DFT results

Within r2SCAN on r2SCAN+rVV10 geometries, a Ti atom (in C6H16N2Ti; bonded to 2 N, and to 2 O of the surface) of the adsorbed product of the step O-H* + O-Ti(NEtMe)3* → (O)2Ti(NEtMe)2* + HNEtMe (earlier: Ti(NEtMe)4 binds at O-H and loses NEtMe as HNEtMe) on (001)-oriented anatase TiO2 after surface hydroxylation (4.7 × 10¹⁴ terminal OH groups/cm²) (coverage 0.78 per nm²) (remark: the real surface's full reconstruction is left out; the product may have lower forms) is found to have a Bader atomic charge q(Ti) in the electronic ground state of 2.09 e, a Bader charge on Ti in the core-hole state, including the charge of the hole of 1.85 e and an adsorbate's uptake of Bader electrons in response to core ionisation (overstates the charge transfer) of 0.43.